According to r2SCAN, substitutional Cl on W sites at the WSi$_{2}$(110)/TiN(111) interface (tetragonal WSi$_{2}$, N-terminated TiN) (substitutional on W (0.8 Å from the interface plane, one solute per 0.71 nm²), 4:9 commensurate cells, misorientation 0.2°, TiN strains 1.2% and 0.4%) (remark: not checked against measurements; an idealized interface, with no sites tried inside the TiN; the solute relaxes over 1 Å off that site) has a segregation energy relative to a substitutional site in bulk WSi$_{2}$ (negative = favorable segregation) of -4.33 eV.
At the HSE06 on r2SCAN+rVV10 geometries level, an unsupported 8-cation-layer (011) slab cleaved from ferroelectric o-HfO$_{2}$ (Pca21) (ε$_{biaxial}$ = -1.5%, 1 OH⁻(ads) on P+ and 1 H⁺(ads) on P− per cell of area 36 Å², polar axis ∥ [001]) (remark: not checked against measurements) shows an E$_{surf}$ (mean of both faces, relative to the equally strained crystal and free H2O at 0 K) of 1.1 J m⁻², an energy relative to the bulk monoclinic (P21/c) phase without strain and free H2O at 0 K of 404.5 meV per cation and a total energy of the uncleaved crystal at matching strain relative to that of undeformed monoclinic bulk (space group P21/c) of 93.6 meV per cation.
At the RPBE level, substitutional Re in Ni (space group Fm$\bar{3}$m, cubic) shows a local magnetic moment on the solute atom of 0.1 μ_B and a change in total magnetic moment due to the defect of -2.4 μ_B.
According to PBEsol on r2SCAN+rVV10 geometries, a superlattice of alternating (100) layers of anatase TiO$_{2}$ and ZrO$_{2}$ (2 and 1 cation planes in turn, stress-free, space group C2/m, the ideal anatase cell's axes) (remark: this method missed its lab check) has a high-frequency dielectric constant along a of 6.17, an electronic dielectric constant ε$_{∞}$ along b of 5.97 and an ε$_{∞}$ (E ∥ c) of 5.65.
According to transition-state theory on ωB97M-V//r2SCAN+rVV10, the reaction Mo(CO)6 → Mo(CO)5* + CO at a full inhibitor layer of 1,2,4-triazole (bound by triazole + OH* → C2H2N3* + H2O; 3.4 per nm²), less one molecule per cell, on a-SiO$_{2}$ slab with 4.1 surface OH per nm² (A = 1.45 nm², P = 10 Pa) (remark: not checked against measurements; one patch of a glass that a learned potential made; the slab has a lower form; with estimated vibrations) has a decadic logarithm of the rate coefficient in s⁻¹ for reaction out of the adsorbed state at 250 °C of -3.6.
At the r2SCAN+rVV10 level, yttrium-doped zinc blende Al$_{0.83}$Sc$_{0.17}$N, 8.33 at.% on the cation sublattice (fully relaxed, single Al$_{36}$Sc$_{8}$Y$_{4}$N$_{48}$ SQS) (remark: not checked against measurements) shows an energy difference from the wurtzite phase, E − E$_{wurtzite}$ of 90.0 meV per formula unit.
According to rev-vdW-DF2, CH$_{3}$CH$_{2}$CH$_{2}$CH$_{3}$ on the Si/Ti-terminated C54 TiSi$_{2}$(131) surface (a < b < c setting) has a r$_{max}$(C–C), adsorbate-internal bonds of 1.54 Å.
According to scalar-relativistic r2SCAN, a neutral He atom interacting with a neutral Ar atom in vacuum (lowest unrestricted SCF solution located) has a spin-squared expectation value ⟨S²⟩ at 0.6 Å of 0.00, a spin-squared expectation value ⟨S²⟩ at 0.7 Å of 0.04, a spin-squared expectation value ⟨S²⟩ at 0.8 Å of 0.45, a spin-squared expectation value ⟨S²⟩ at 0.9 Å of 0.20, a spin-squared expectation value ⟨S²⟩ at 1 Å of 0.00 and a spin-squared expectation value ⟨S²⟩ at 1.1 Å of 0.00.
According to DD-r2SCAN + one-dimensional multiphonon theory with HSE06 coupling, a Ge substitutional on N in β-Si$_{3}$N$_{4}$ (N site type: 3 × Si at mean 1.73 Å, spin polarization 0 μB at q = +1 and 1 μB at q = 0) (remark: one charge is never the lowest (negative U); other routes probably dominate; depends on where the coupling is taken; such values missed their lab check badly, and real capture can be far faster) has a direct multiphonon-emission cross section for conduction-band electron capture at 300 K, q = +1 of 9.1e-18 cm².
At the ωB97X-D3(BJ) level, an intermediate in the gas-phase exchange of ligands between ZnCl$_{2}$ and BH$_{3}$ to give ZnHCl and BH$_{2}$Cl (singlet, with both the reactant and the product bonds) shows a B–Cl distance (bond formed in the reaction) of 2.01 Å and a Mayer bond order of the B–Cl bond formed in the reaction of 0.62.
At the RPBE//rev-vdW-DF2 level, Ti5O9 (space group P-1) (remark: not checked against measurements; open d shells are described poorly without a U) shows a heat of formation of -2.8 eV atom⁻¹. Experimentally, Ti5O9 (P-1) has a formation enthalpy of -4319.5 kJ/mol (298 K).
According to r2SCAN with a full core hole, an O atom (neighbours Ga at 1.92 Å (which has 6 O), In at 2.10 Å (6 O), In at 2.12 Å (6 O)) in a-InGaZnO$_{4}$ (undefected host, quenched structure no. 6, broadening width 1 eV, energies corrected to reproduce the experimental peak in ZnO) (remark: not checked against measurements; a learned potential made the glass) has an absolute height of the 1st of 3 peaks in the oxygen K-edge absorption spectrum of 0.90 Mb, a σ$_{peak}$ (O K-edge, 2nd of 3 peaks) of 0.66 Mb and a σ$_{peak}$ (O K-edge XAS, peak 3 of 3) of 0.89 Mb.
At the rev-vdW-DF2 level, an adlayer of Me-amd on Ru/Si-terminated CsCl-type RuSi(110) (0.97 nm² cell, Me-amd: N,N'-dimethylacetamidinate) shows a WF at 4.1 per nm² of 2.43 eV and an average Bader charge per adsorbate at a coverage of 4.1 nm⁻² of -0.60 e.
According to RPBE//r2SCAN+rVV10, the etch reaction 1/2 In2O3(s) + 3 HCl(g) + 2 PMe3(g) → InCl3(PMe3)2(g) + 1.5 H2O(g) of solid In$_{2}$O$_{3}$ (space group Ia-3) (remark: only r2SCAN+rVV10 has a lab check's verdict) has a ΔE$_{rxn}$ per atom removed (overall reaction) of -2.79 eV.
At the HSE06 level, near-interfacial V_O in an amorphous Al$_{2}$O$_{3}$/InGa$_{3}$Zn$_{2}$O$_{8}$ bilayer, both layers amorphous (4.0 Å deep in the a-InGa$_{3}$Zn$_{2}$O$_{8}$ layer measured from interface 1, bonded to 2 Ga and 1 In) (remark: one site in one model) shows an integrated spin density in charge state +2 of 0.00 μ_B and a min. Ga-In distance across vacancy (charge state +2) of 3.66 Å.
At the r2SCAN ΔSCF level, an N atom (bonded to 5 Ti at 2.03 to 2.13 Å; 3.5 Å from the defect's centre; in the electrode's outer plane against the amorphous HfO2) at Si on Hf's site (3.4 Å into the amorphous HfO2 from the electrode's outer plane) in a stack of amorphous HfO$_{2}$/amorphous SiO$_{2}$ stack sandwiched between TiN(001) electrodes with 1.7 additional oxygen atoms/nm² (remark: atoms' shifts narrowly missed their lab check; one small model of the interface; includes a wider rearrangement of the stack) shows a change in the same atom's N 1s binding energy on introducing the defect of -0.25 eV.